DFT results

Boltzmann equation in r2SCAN+rVV10, with Au's mass set to 107.9 predicts that LiAuGa2Te4 [I-42m] (temperature: 300, mass of: Au, mass: 107.9) has a share of the lattice thermal conductivity that is tunnelling between modes at 300 K by the Boltzmann equation in r2SCAN, with one element's mass changed of 11.37 %, a share of the heat-carrying phonons' scattering that is by four-phonon collisions at 300 K by the Boltzmann equation in r2SCAN, with one element's mass changed of 30.4 %, a free path beyond which half of the heat is carried at 300 K by the Boltzmann equation in r2SCAN, with one element's mass changed of 9.3 nm, a lattice thermal conductivity along a at 300 K by the Boltzmann equation in r2SCAN, with one element's mass changed of 1.19 W/(m K), a lattice thermal conductivity along b at 300 K by the Boltzmann equation in r2SCAN, with one element's mass changed of 1.19 W/(m K) and a lattice thermal conductivity along c at 300 K by the Boltzmann equation in r2SCAN, with one element's mass changed of 0.58 W/(m K).
Boltzmann equation in r2SCAN, with Pt's mass set to 72.6 predicts that PtGe2O6 [P42/mnm] (temperature: 300, mass of: Pt, mass: 72.6) has a share of the lattice thermal conductivity that is tunnelling between modes at 300 K by the Boltzmann equation in r2SCAN, with one element's mass changed of 1.49 %, a share of the heat-carrying phonons' scattering that is by four-phonon collisions at 300 K by the Boltzmann equation in r2SCAN, with one element's mass changed of 4.6 %, a free path beyond which half of the heat is carried at 300 K by the Boltzmann equation in r2SCAN, with one element's mass changed of 85.7 nm, a lattice thermal conductivity along a at 300 K by the Boltzmann equation in r2SCAN, with one element's mass changed of 33.53 W/(m K), a lattice thermal conductivity along b at 300 K by the Boltzmann equation in r2SCAN, with one element's mass changed of 33.53 W/(m K) and a lattice thermal conductivity along c at 300 K by the Boltzmann equation in r2SCAN, with one element's mass changed of 44.27 W/(m K).
Boltzmann equation in r2SCAN, with Rb's mass set to 132.9 predicts that RbSrAsO3 [P213] (temperature: 300, mass of: Rb, mass: 132.9) has a share of the lattice thermal conductivity that is tunnelling between modes at 300 K by the Boltzmann equation in r2SCAN, with one element's mass changed of 28.61 %, a share of the heat-carrying phonons' scattering that is by four-phonon collisions at 300 K by the Boltzmann equation in r2SCAN, with one element's mass changed of 17.0 %, a free path beyond which half of the heat is carried at 300 K by the Boltzmann equation in r2SCAN, with one element's mass changed of 20.5 nm, a lattice thermal conductivity along a at 300 K by the Boltzmann equation in r2SCAN, with one element's mass changed of 0.69 W/(m K), a lattice thermal conductivity along b at 300 K by the Boltzmann equation in r2SCAN, with one element's mass changed of 0.69 W/(m K) and a lattice thermal conductivity along c at 300 K by the Boltzmann equation in r2SCAN, with one element's mass changed of 0.69 W/(m K).
Boltzmann equation in r2SCAN, with Yb's mass set to 40 gives BaYbHf2O6 [Pmn21] (temperature: 300, mass of: Yb, mass: 40.0) a share of the lattice thermal conductivity that is tunnelling between modes at 300 K by the Boltzmann equation in r2SCAN, with one element's mass changed of 12.55 %, a share of the heat-carrying phonons' scattering that is by four-phonon collisions at 300 K by the Boltzmann equation in r2SCAN, with one element's mass changed of 4.6 %, a free path beyond which half of the heat is carried at 300 K by the Boltzmann equation in r2SCAN, with one element's mass changed of 28.9 nm, a lattice thermal conductivity along a at 300 K by the Boltzmann equation in r2SCAN, with one element's mass changed of 3.93 W/(m K), a lattice thermal conductivity along b at 300 K by the Boltzmann equation in r2SCAN, with one element's mass changed of 3.87 W/(m K) and a lattice thermal conductivity along c at 300 K by the Boltzmann equation in r2SCAN, with one element's mass changed of 4.14 W/(m K).
Boltzmann equation in r2SCAN, with Au's mass set to 107.9 predicts that AgBeAuSiTe4 [I-4] (temperature: 300, mass of: Au, mass: 107.9) has a share of the lattice thermal conductivity that is tunnelling between modes at 300 K by the Boltzmann equation in r2SCAN, with one element's mass changed of 17.50 %, a share of the heat-carrying phonons' scattering that is by four-phonon collisions at 300 K by the Boltzmann equation in r2SCAN, with one element's mass changed of 29.1 %, a free path beyond which half of the heat is carried at 300 K by the Boltzmann equation in r2SCAN, with one element's mass changed of 19.0 nm, a lattice thermal conductivity along a at 300 K by the Boltzmann equation in r2SCAN, with one element's mass changed of 0.73 W/(m K), a lattice thermal conductivity along b at 300 K by the Boltzmann equation in r2SCAN, with one element's mass changed of 0.73 W/(m K) and a lattice thermal conductivity along c at 300 K by the Boltzmann equation in r2SCAN, with one element's mass changed of 0.54 W/(m K).
Boltzmann equation in r2SCAN, with Cu's mass set to 23 predicts that delafossite CuAlO2 [R-3m] (temperature: 300, grain: 20, mass of: Cu, mass: 23.0) has a share of the lattice thermal conductivity that is tunnelling between modes at 300 K by the Boltzmann equation in r2SCAN, with one element's mass changed of 0.30 %, a share of the heat-carrying phonons' scattering that is by four-phonon collisions at 300 K by the Boltzmann equation in r2SCAN, with one element's mass changed of 8.5 %, a free path beyond which half of the heat is carried at 300 K by the Boltzmann equation in r2SCAN, with one element's mass changed of 65.7 nm, a lattice thermal conductivity along a at 300 K by the Boltzmann equation in r2SCAN, with one element's mass changed of 59.19 W/(m K), a lattice thermal conductivity along b at 300 K by the Boltzmann equation in r2SCAN, with one element's mass changed of 59.19 W/(m K) and a lattice thermal conductivity along c at 300 K by the Boltzmann equation in r2SCAN, with one element's mass changed of 83.00 W/(m K).
Boltzmann equation in r2SCAN+rVV10, with Al's mass set to 69.7 gives Al3SnGeSb3 [R3m] (temperature: 300, mass of: Al, mass: 69.7) a share of the lattice thermal conductivity that is tunnelling between modes at 300 K by the Boltzmann equation in r2SCAN, with one element's mass changed of 0.71 %, a share of the heat-carrying phonons' scattering that is by four-phonon collisions at 300 K by the Boltzmann equation in r2SCAN, with one element's mass changed of 22.3 %, a free path beyond which half of the heat is carried at 300 K by the Boltzmann equation in r2SCAN, with one element's mass changed of 510.9 nm, a lattice thermal conductivity along a at 300 K by the Boltzmann equation in r2SCAN, with one element's mass changed of 34.39 W/(m K), a lattice thermal conductivity along b at 300 K by the Boltzmann equation in r2SCAN, with one element's mass changed of 34.39 W/(m K) and a lattice thermal conductivity along c at 300 K by the Boltzmann equation in r2SCAN, with one element's mass changed of 27.07 W/(m K).
Boltzmann equation in r2SCAN+rVV10, with Se's mass set to 32.1 predicts that HfSe2S [P21/m] (temperature: 300, mass of: Se, mass: 32.1) has a share of the lattice thermal conductivity that is tunnelling between modes at 300 K by the Boltzmann equation in r2SCAN, with one element's mass changed of 6.00 %, a share of the heat-carrying phonons' scattering that is by four-phonon collisions at 300 K by the Boltzmann equation in r2SCAN, with one element's mass changed of 18.0 %, a free path beyond which half of the heat is carried at 300 K by the Boltzmann equation in r2SCAN, with one element's mass changed of 7.9 nm, a lattice thermal conductivity along a at 300 K by the Boltzmann equation in r2SCAN, with one element's mass changed of 3.21 W/(m K), a lattice thermal conductivity along b at 300 K by the Boltzmann equation in r2SCAN, with one element's mass changed of 4.94 W/(m K) and a lattice thermal conductivity along c at 300 K by the Boltzmann equation in r2SCAN, with one element's mass changed of 0.36 W/(m K).